Q: What does HSE06 on r2SCAN+rVV10 geometries give for polar orthorhombic ZrO2 (space group Pca2_1) with 3.12% of the cations replaced by Ta and 1.56% of the anions replaced by N (stress-free, one quasi-random Zr31TaO63N cell, uniform polarization reversal with oxygen crossing the cation planes, through Pbcm) (remark: not checked against measurements)?
A: The switching barrier is 161.4 meV per formula unit.

Task: estimate the HSE06 on r2SCAN+rVV10 geometries result for wurtzite GaN with 8.33% Yb on the cation sublattice (stress-free, one quasi-random Ga44Yb4N48 cell, lowest unconstrained path found for polarization reversal in 48 formula units) (remark: not checked against measurements).
Answer: switching barrier 94.1 meV per formula unit